Computed values

ordered Ga$_{0.5}$Al$_{0.5}$Te$_{0.125}$Se$_{0.875}$ (P3m1, no. 156), ε_[11$\bar{2}$0] = -2%, uniaxial
functional: r2SCAN+D3(BJ)
remark: without LO-TO splitting
maximum zone-center phonon frequency (no LO-TO splitting): 462 cm⁻¹

Sn$_2$ZnZr (P4/mmm, no. 123), at the lattice parameters of ZrZnAl$_2$
functional: PBEsol
remark: without LO-TO splitting
maximum zone-center phonon frequency (no LO-TO splitting): 278 cm⁻¹

Rh$_2$SrAs$_2$ (P3$_2$21, no. 154), at the lattice parameters of SrRh$_2$P$_2$
functional: PET-MAD-S 1.6 (machine-learned potential)
remark: without LO-TO splitting
maximum zone-center phonon frequency (no LO-TO splitting): 386 cm⁻¹

Pb$_3$Ge$_5$ (R3m, no. 160)
functional: PBEsol
remark: without LO-TO splitting
maximum zone-center phonon frequency (no LO-TO splitting): 279 cm⁻¹